Calculated properties

- Ag2TeS [Cmc21]: DFT-HSE06 electronic density of states near the Fermi level (within about 0.2 eV) 0.052 states/eV per atom
- Nb₂IrCu [No. 123]: SevenNet-0 (machine-learned potential) (remark: doubtful: it relaxed to a cell whose proportions differ from the given one's by over 8%) c44 65.24 GPa, ν_VRH 0.416, longitudinal acoustic velocity (polycrystalline average) 3.619 km/s, aggregate shear-wave velocity VS 1.369 km/s, Debye temperature ΘD from the average sound velocity 184.8 K
- Ga₆Se₅S [No. 156], at 6 GPa: HSE06+D3(BJ) calculated Eg 1.33 eV
- AlNO₄ [No. 4]: DFT-PBEsol directionally averaged hole effective mass (harmonic mean) 3.460 m0, G_VRH 23.64 GPa, aggregate Young's modulus Y (VRH) 61.03 GPa, ν_VRH 0.291, longitudinal acoustic velocity (polycrystalline average) 5.530 km/s
- KRb₃SeTe [No. 160]: DFT (LDA) formation energy from the elements -1.16 eV atom⁻¹
- KRb2InCl6 [R-3]: DFT-PBEsol c33 20.31 GPa, c44 3.73 GPa, ν_VRH 0.392, longitudinal acoustic velocity (polycrystalline average) 2.715 km/s, aggregate shear-wave velocity VS 1.144 km/s, Debye temperature ΘD from the average sound velocity 122.3 K
- BaFe₂C₂ [No. 139]: LAK electronic density of states near the Fermi level (within about 0.2 eV) 0.625 states/eV per atom
- BiSb₃S₂Te₄ [No. 160]: DFT (LDA) (remark: doubtful: the gap is so narrow that the bands may be inverted) conduction-band effective mass 0.17 m0
- Hf₄Nb₄NiPd₃ [No. 107]: WC (remark: doubtful: it includes the strain energy of another functional's geometry) formation energy from the elements -0.38 eV atom⁻¹
- ordered TaGe₀.₅Si₁.₅ [No. 8]: DFT-HSE06 calculated Eg 0.00 eV [observed: TaGe0.5Si1.5 (alloy): band gap = 0 eV (metallic, no gap)]
- Y2RuMg [P4/mmm]: DFT (LDA) electronic density of states near the Fermi level (within about 0.2 eV) 0.742 states/eV per atom, average electron speed at the Fermi level 3.278 10⁵ m/s
- N [No. 2]: DFT (LDA) wavenumber of the lowest-lying optical phonon at the Brillouin zone centre (negative if imaginary) 74.40 cm⁻¹
- VRu₂Zn [No. 123], at 8 GPa: r²SCAN+SOC calculated Eg 0.00 eV
- insoluble anhydrite (CaSO₄), -1.6% uniaxial strain along [100]: LC-ωPBE calculated Eg 13.94 eV
- ZrMoN [No. 129], at 4 GPa: MN15-L calculated Eg 0.00 eV
- B2 YRh [Pm-3m]: DFT-r2SCAN electronic density of states near the Fermi level (within about 0.2 eV) 0.508 states/eV per atom, average electron speed at the Fermi level 5.154 10⁵ m/s
- CaAu₃B [No. 187]: DFT-PBEsol formation energy from the elements -0.10 eV atom⁻¹
- HfZr7Si4 [Amm2]: DFT-PBEsol atomic volume 18.8 Å3/atom
- Rh₂Cu₃ [No. 139], at 8 GPa: DFT-r2SCAN electronic density of states near the Fermi level (within about 0.2 eV) 0.848 states/eV per atom, spin polarization P close to the Fermi level -42.25 %, largest local spin magnetic moment μ_spin 0.716 μB
- In₂Ga₃As₃Bi₂ [No. 160]: PET-OMat-S (machine-learned potential) (remark: without LO-TO splitting) highest optical phonon frequency at Γ 234 cm⁻¹
- Y₃ScC₂ [No. 166]: PET-MAD-S 1.6 (machine-learned potential) atomic volume 22.0 Å3/atom
- Ba₂SbAsO₇ [No. 74]: r²SCAN+D3(BJ) conduction-band effective mass 0.34 m0
- LaPdSi [P-6m2]: PET-MAD-S 1.6 (machine-learned potential) wavenumber of the lowest-lying optical phonon at the Brillouin zone centre (negative if imaginary) 99.35 cm⁻¹
- In₃GaS₃Se₃ [No. 146], -1% biaxial strain in the (0001) plane: SCAN calculated Eg 0.00 eV
- In3Si2Bi2 [C2/m]: DFT-PBEsol wavenumber of the lowest-lying optical phonon at the Brillouin zone centre (negative if imaginary) 24.11 cm⁻¹
- Ta3Nb5 [P4/mmm]: DFT-r2SCAN formation energy from the elements 0.00 eV atom⁻¹
- Al₂Rh [No. 47], on the lattice of Al2Cu: DFT-HSE06 (remark: doubtful: it relaxed to a cell whose proportions differ from the given one's by over 8%) calculated Eg 0.00 eV
- PtZn₃ [No. 123]: DFT-r2SCAN in-plane ρλ product 10.54 10⁻¹⁶ Ω m², (ρλ)_c 7.927 10⁻¹⁶ Ω m²
- Cr₂AlB [No. 194], -0.8% uniaxial strain along [11-20]: optB86b-vdW electronic density of states near the Fermi level (within about 0.2 eV) 0.888 states/eV per atom
- MgPb2S2Se [I4/mmm]: DFT-PBEsol (remark: doubtful) conduction-band effective mass 0.24 m0
- Ag₂HgGeTeS₃ [No. 8]: DFT-r2SCAN highest zone-center phonon frequency of the computed cell 366.0 cm⁻¹, formation energy referenced to the I-42m phases of Ag₂HgGeS₄ and Ag₂HgGeTe₄ 11.75 meV/atom
- SrVNiAs2 [I-4m2]: N12 calculated Eg 0.00 eV